Al2SeS (space group R3m) by DFT (LDA) → theoretical largest energy gap near the Fermi level 1.102 eV, theoretical HOMO-LUMO energy gap ΔE_HL 1.102 eV